| formula | space group | system | expt. | functional | remark | electron affinity (EA) [eV] |
|---|---|---|---|---|---|---|
| (001)-oriented anticotunnite Cs2S surface | - | 15.4-Å-thick slab | - | r2SCAN | - | 0.64 |
| In3GaSe3S | Pm | sheet, 2 layers | - | r2SCAN+D3(BJ) | doubtful | 4.20 |
| (010)-oriented Ga3NP2 surface | No. 44 | 16.4-Å-thick slab | - | HSEsol | - | 4.64 |
| Mg2MnCl6 | - | neutral Mg-on-Cl antisite (next to 2 Mg and 1 Mn) in a sheet, 27-atom cell | - | HISS | doubtful | 2.97 |
| PtSe2 | R-3m | sheet, 3 layers | - | optB88-vdW | - | 4.75 |
| SnZnTe2 | P63mc | sheet, 2 layers | - | PBEsol+D3(BJ) | doubtful | 5.54 |
| CsLaTe2 | R-3m | (11-20) surface, 7.0 Å film | - | r2SCAN | - | 2.56 |
| (110)-oriented CdF2 surface | No. 136 | 18.1-Å-thick slab | CdF2 (fluorite, Fm-3m): electron affinity = 4 eV (single crystal, photoemission yield) | r2SCAN+SOC | - | 5.23 |
| Mo5S7SeTe2 | - | I_Te center (site 2 of 2) in a sheet, dopant: I, 16.7% | - | HSE06 | doubtful | 4.07 |
| AgGaP2S6 | No. 5 | 2D sheet, 1L | - | rVV10 | - | 4.84 |
| (110)-oriented M-type YTaO4 surface | - | 14.2-Å-thick slab | - | PBEsol | - | 1.48 |
| (10-10)-oriented Pb3Se2Te surface | No. 164 | 11.4-Å-thick slab | - | PBEsol | - | 4.08 |